First-principles data

## Rb2ScF5 (P4/mmm)
r2SCAN+rVV10 results
B0: 25 GPa

## trigonal Tl2S (P31m)
r2SCAN+rVV10 results
B0: 22 GPa

## ScTaB4 (P6/mmm)
DFT (r2SCAN) results
B0: 252 GPa

## rhombohedral AgBiTe2 (R-3m)
r2SCAN+rVV10 results
B0: 56 GPa

## cubic Cs2NaYF6 (Fm-3m)
DFT (PBE) results
B0: 31 GPa

## tetragonal ScPt4Al (P4/mmm)
DFT (r2SCAN) results
B0: 213 GPa

## NaAuTe (P63/mmc)
r2SCAN+rVV10 results
B0: 39 GPa

## monoclinic Ni2Rh4Hg7Pb5 (Cm)
r2SCAN+rVV10 results
B0: 83 GPa

## orthorhombic CuSiO3 (Pmma)
DFT (r2SCAN) results
B0: 46 GPa

## Nb2BS MAX phase
DFT (PBE) results
B0: 186 GPa

## cubic PbPtTe (P213)
DFT (r2SCAN) results
B0: 91 GPa

## monoclinic NaCrTiO4 (P2/c)
DFT (r2SCAN) results
B0: 84 GPa

## monoclinic NdTaO4 (P21/c)
r2SCAN+rVV10 results
B0: 162 GPa

## orthorhombic CaAuAl (Pnma)
DFT (r2SCAN) results
B0: 74 GPa

## Zr2In3 (P4/m)
DFT (r2SCAN) results
B0: 94 GPa

## tetragonal TiNiPd2 (P4/mmm)
DFT (r2SCAN) results
B0: 202 GPa

## cubic TaMn (Pm-3m)
DFT (r2SCAN) results
B0: 254 GPa

## Pa2O (I41/amd)
DFT (r2SCAN) results
B0: 136 GPa

## tetragonal Ni2MnGa (I4/mmm)
DFT (r2SCAN) results
B0: 166 GPa
measured: Ni2MnGa (L2_1, Fm-3m): bulk modulus 146 GPa

## hexagonal HgO (P3121)
r2SCAN+rVV10 results
B0: 46 GPa
measured: HgO (Pnma): bulk modulus 44 GPa

## LiIrB (Fddd)
DFT (PBE) results
B0: 164 GPa

## hexagonal GdIr3Si2 (P6/mmm)
DFT (r2SCAN) results
B0: 223 GPa

## Ruddlesden–Popper Sr3V2O7 (I4/mmm)
DFT (PBE) results
B0: 146 GPa

## hexagonal Ru2OsIr3Zn2 (P-6m2)
DFT (PBE) results
B0: 268 GPa